Simulation summary

compound  system  theory  remark  soft-mode frequency ω$_{s}$ in the a direction [1/cm]  frequency of the soft mode polarized along b [1/cm]  soft-mode frequency ω$_{s}$ in the c direction [1/cm]  proportion of the ionic dielectric response along a arising from the soft phonon  soft-mode fraction of the ionic dielectric constant along b  soft-mode fraction of the ionic dielectric constant along c
TiO$_{2}$ in the rutile structure with Ti partially replaced by Zn and Sb (2 and 4, respectively, in 12 formula units)  lowest arrangement found, stress-free, space group Cmmm, the ideal rutile cell's axes a ≤ b  DFT-LDA  the same calculation in r2SCAN+rVV10 missed its lab check; undoped rutile TiO2 comes out much too soft  224  224  154  0.17  0.17  0.33
(001) TiO$_{2}$/SiO$_{2}$ SL (anatase)  repeated bilayers of 2 and 1 cation planes, free of stress, C2/c symmetry, axes follow the ideal anatase cell, labeled so that a ≤ b  r2SCAN+rVV10  this method missed its lab check  388  388  467  0.17  0.17  0.76
Mg-substituted perovskite SrZrO$_{3}$ (1 Mg on Sr sites per 8 formula units)  relaxed to zero stress, space group Pm, pseudocubic lattice a ≤ b ≤ c  r2SCAN+rVV10  this method missed its lab check; the cell is polar, so this may be a frozen ferroelectric's response  220  186  227  0.24  0.11  0.09
anatase cell of 16 TiO$_{2}$ units with 1 Be and 1 W occupying Ti positions  relaxed to zero stress, lowest-energy configuration sampled, SG P1, axes as in ideal anatase, a ≤ b  r2SCAN+rVV10  this method missed its lab check; the cell is polar, so this may be a frozen ferroelectric's response  272  251  326  0.18  0.17  0.14
perovskite BaZrO3 with 1 Ce for Zr in 8 formula units  stress-free, space group R-3, pseudocubic axes a ≤ b ≤ c  r2SCAN+rVV10  this method missed its lab check  102  102  102  0.14  0.14  0.14
TiO$_{2}$ in the rutile structure with Ti partially replaced by Sc and P (1 and 1, respectively, in 16 formula units)  stress-free Cm structure, most stable atomic arrangement found, ideal rutile cell setting (a ≤ b)  DFT (PBEsol)  the same calculation in r2SCAN+rVV10 missed its lab check; functionals disagree on whether it's polar; the cell is polar, so this may be a frozen ferroelectric's response; undoped rutile TiO2 comes out much too soft  98  98  68  0.19  0.19  0.30
rutile TiO$_{2}$ supercell (24 formula units) containing 1 oxygen vacancy and 2 Sc substituting for Ti  lowest-energy arrangement identified, zero stress, space group P1, ideal rutile cell setting with a ≤ b  DFT-LDA  the same calculation in r2SCAN+rVV10 missed its lab check; the cell is polar, so this may be a frozen ferroelectric's response; undoped rutile TiO2 comes out much too soft  37  37  76  0.48  0.44  0.13
BaZrO$_{3}$ (perovskite, 8 f.u.) with Y-for-Zr substitution (×2) and O vacancy (×1)  minimum-energy configuration among those tried, full stress relaxation, space group 25, pseudocubic axes a ≤ b ≤ c  DFT (PBEsol)  the same calculation in r2SCAN+rVV10 missed its lab check; the cell is polar, so this may be a frozen ferroelectric's response  91  78  131  0.26  0.11  0.16